First-principles data

## orthorhombic Sn2TeSe2 in #71
r²SCAN+rVV10 results
ε1 at 633 nm: 10
optical dielectric constant (imaginary part, 633 nm): 17

## tetragonal intermetallic Sc3Pd12Ga in #123
r2SCAN results
ε1 at 633 nm: 16
optical dielectric constant (imaginary part, 633 nm): 26

## hexagonal vanadium arsenide VAs in #187
r2SCAN results
ε1 at 633 nm: 9.4
optical dielectric constant (imaginary part, 633 nm): 19

## orthorhombic intermetallic Ni3Ir in #65
r2SCAN results
ε1 at 633 nm: -13
optical dielectric constant (imaginary part, 633 nm): 28

## monoclinic intermetallic MgNiIn in #11
r2SCAN results
ε1 at 633 nm: -2.1
optical dielectric constant (imaginary part, 633 nm): 13

## TaVPt2 in P4/mmm
r2SCAN results
ε1 at 633 nm: -1.6
optical dielectric constant (imaginary part, 633 nm): 29

## hexagonal intermetallic SrPd3AgIn in #187
r2SCAN results
ε1 at 633 nm: -6.3
optical dielectric constant (imaginary part, 633 nm): 20

## orthorhombic barium silver germanide Ba3Ag4Ge4 in #71
r2SCAN results
ε1 at 633 nm: 0.56
optical dielectric constant (imaginary part, 633 nm): 11

## monoclinic barium gold antimonide Ba2Au2Sb in #12
r²SCAN+rVV10 results
ε1 at 633 nm: 6.0
optical dielectric constant (imaginary part, 633 nm): 12

## cubic intermetallic YCuZnIn in #216
r2SCAN results
ε1 at 633 nm: 0.69
optical dielectric constant (imaginary part, 633 nm): 34

## Ti4Rh2N in Fd-3m
r2SCAN results
ε1 at 633 nm: 6.5
optical dielectric constant (imaginary part, 633 nm): 19

## orthorhombic intermetallic IrPd2Ga2 in #65
r2SCAN results
ε1 at 633 nm: -0.97
optical dielectric constant (imaginary part, 633 nm): 16